Ca2VO3 [Immm], neutral calcium monovacancy, 36-atom cell, from the pure elements
functional: HSE06
defect formation energy: 3.04 eV

Al3PSb2 [Pm]
functional: r2SCAN
calculated width of the largest electronic gap close to E_F: 0.991 eV
calculated energy separation between the highest filled and lowest empty states: 0.991 eV

CeSbTe, slab model of the (001) surface, about 9 Å thick, with Se for the outermost Te
functional: PBEsol+SOC
vacuum work function: 4.23 eV

In3Se2S2(010) [C2/m], 9.6 Å film
functional: r2SCAN
average nearest-neighbor distance: 2.602 Å
slab thickness between the outermost nuclei: 8.550 Å
shortest interatomic distance: 2.506 Å

MgV2O4 [I41/amd], sodium-for-magnesium substitution, 1 in 4
functional: HSE12
remark: not the ground state
total spin moment m_s of the cell: 15 Bohr magnetons
highest spin moment of any atom: 1.648 Bohr magnetons

NaAgCl6 [P-1], neutral Cl vacancy (3-fold site), 32-atom cell, from the pure elements
functional: r2SCAN+D3(BJ)
remark: doubtful: it includes the strain energy of another functional's geometry
defect formation energy: 1.09 eV

HfTiSe4 [P2/m], Sb substituting for Ti, 1 in 4
functional: r2SCAN+D3(BJ)
ΔE_sub: 3.58 eV

La2Co2Si [R-3m]
functional: r2SCAN
density of electronic states g(E) within roughly 0.4 eV on either side of the Fermi level: 0.973 states/eV per atom

NaHf2N3 [P-3m1], potassium-for-sodium substitution, 1 in 4
functional: r2SCAN
ΔE_sub: 0.79 eV

Y5HfN6 [C2/m]
functional: HSE06
remark: doubtful: it includes the strain energy of another functional's geometry
formation energy from the elements: -1.86 eV atom⁻¹

tetragonal cesium strontium chloride(100), 3.9 Å film
functional: r2SCAN
IP: 6.67 eV

tetragonal zircon bismuth vanadate, calcium-for-bismuth substitution, 1 in 6
functional: BLYP
calculated width of the largest electronic gap close to E_F: 2.411 eV
calculated energy separation between the highest filled and lowest empty states: 0.000 eV

HfZrTa2Si2 [I4mm]
functional: PET-OMat-S (machine-learned potential)
remark: without LO-TO splitting
maximum zone-center phonon frequency (no LO-TO splitting): 347 1/cm

Ni8Sn2Sb [Immm], (001) surface, 16.4 Å film
functional: r2SCAN
surface energy σ: 1.97 J/m2

AgAlSiS4 [I-4], Pb substituting for Al, 1 in 5
functional: HSE06
calculated width of the largest electronic gap close to E_F: 2.245 eV
calculated energy separation between the highest filled and lowest empty states: 0.648 eV
total spin moment m_s of the cell: 1 Bohr magnetons
highest spin moment of any atom: 0.133 Bohr magnetons

Nb2IrAl3 [P63/mmc], (10-10) surface, 13.4 Å film
functional: CHGNet 0.3.0 (machine-learned potential)
surface energy σ: 1.08 J/m2